First-principles data

## B3 H12 K1 Zn1 (R3)
r2SCAN meta-GGA results
conduction-band effective mass: 1.10 m₀